compound  space group  system  functional  remark  result
thallium arsenic selenide(11$\bar{2}$0) slab  R3m  -  r2SCAN meta-GGA  -  surface energy per unit area 0.2 J m⁻²
collinsite (Ca$_{2}$Mg(PO$_{4}$)$_{2}$·2H$_{2}$O)  -  -  HSE06 hybrid DFT  -  calculated min. direct gap 7.61 eV
LiCN  Pnma  -  HSE06 hybrid DFT  -  calculated min. direct gap 7.27 eV
intermetallic Y$_{3}$Pt$_{5}$Cu$_{2}$(311) slab  P4/mbm  -  r2SCAN meta-GGA  -  workfunction 3.8 eV
strontium tin oxide Sr$_{4}$SnO$_{6}$  R$\bar{3}$c  -  r2SCAN meta-GGA  -  electronic part of the relative permittivity at the r²SCAN level 3.63
KSbClF$_{3}$  Pbca  -  r2SCAN meta-GGA  -  calculated E$_{g}$ 5.1 eV
CdInSbTe(10$\bar{1}$4) slab  R3m  -  r2SCAN+rVV10  -  surface energy per unit area 0.6 J m⁻²
Sc3SbS  Pnma  -  r2SCAN+rVV10  -  atomic volume 21 A^3/atom
scandium zirconate(0001) slab  R$\bar{3}$  -  the study of adsorption in HSE06+D4 (starting from r2SCAN's structures)  -  energy of adsorption of CO from the D4-corrected HSE06 hybrid functional -0.39 eV; energy of adsorption of H$_{2}$O from the D4-corrected HSE06 hybrid functional -0.79 eV; E$_{ads}$(CO) − E$_{ads}$(H$_{2}$O) (HSE06+D4) 0.40 eV
TeSO$_{4}$  Cc  Bi incorporated on the Te sublattice  the study of a defect (r2SCAN, against HSE06's band edges, with one trapped carrier's self-interaction removed)  -  defect formation energy E$_{f}$ (E$_{F}$ at midgap, most favorable chemical potentials) 0.73 eV
γ-Nb4N3  I4/mmm  -  DFT-LDA  -  atomic volume 11 A^3/atom
Ca3Pt2Al  Fd-3m  -  r2SCAN meta-GGA  -  shear modulus of elasticity 34 GPa; elastic modulus (E) 87 GPa
W2C  P-31m  dilute Ti solute  r2SCAN meta-GGA  -  ΔH$_{sol}$(Ti) -2.00 eV; ΔH$_{sol}$(Ti) at saturation -0.27 eV; Ti solute misfit volume ΔV -0.3 Å3
Sb$_{16}$Te$_{3}$(0001) slab  R$\bar{3}$m  -  r2SCAN+rVV10  -  surface energy per unit area 0.2 J m⁻²
Dy$_{2}$Be$_{2}$GeO$_{7}$  P$\bar{4}$2$_{1}$m  -  HSE06 hybrid DFT  4f levels left out  calculated min. direct gap 6.31 eV
intermetallic Ba$_{2}$Pd$_{3}$  Cmcm  -  r2SCAN meta-GGA  -  bulk modulus 45 GPa
CeVO3  Pnma  (121) surface  r2SCAN meta-GGA  -  surface energy per unit area 1.3 J m⁻²
lanthanum palladium arsenide LaPd$_{6}$As$_{4}$  P$\bar{6}$m2  -  r2SCAN meta-GGA  -  bulk modulus 133 GPa
intermetallic BaPdTl$_{3}$(112) slab  I4mm  -  r2SCAN meta-GGA  -  molecular H$_{2}$ adsorption energy (DFT, r2SCAN) -0.08 eV
barium palladium tantalum oxide Ba$_{7}$PdTa$_{16}$O$_{48}$  P31m  -  B3LYP  the magnetic order is undecided  magnetic moment 0.0 μB/atom
Ag  Fm-3m  (111) surface  r2SCAN meta-GGA  -  E$_{ads}$ of H$_{2}$O (r2SCAN) -0.23 eV; E$_{ads}$ of NH$_{3}$ (r2SCAN) -0.38 eV; r2SCAN adsorption energy difference (H$_{2}$O minus NH$_{3}$) 0.15 eV
bismuth gallium selenide BiGa$_{2}$Se$_{4}$  P4/nnc  -  r2SCAN meta-GGA  -  E$_{form}$ -0.6 eV/atom
La11ScGa20O48  F222  -  HSE06 hybrid DFT  -  magnetic moment 0.0 μB/atom
barium tin phosphide BaSn$_{2}$P$_{2}$  R$\bar{3}$m  -  the study of doping limits (r2SCAN+rVV10, against HSE06's band edges)  -  n-type Fermi-level pinning position below the conduction band edge 0.221 eV; E$_{F}$ − E$_{V}$ at the p-type doping limit -1.57 eV